{"compound": "Cs2IrBrCl5", "space_group": "I4mm", "method": "r2SCAN+rVV10", "electron effective mass [m_e]": 15.00}